DFT results

Compound; Symmetry; Case; Method; Electron affinity χ [eV]
Ga2AlP2As(11-20) slab; P3m1, trigonal; 5.9 Å thick film; HSE06@PBE; 4.8
GeS; -; sheet; DFT (PBEsol); 3.3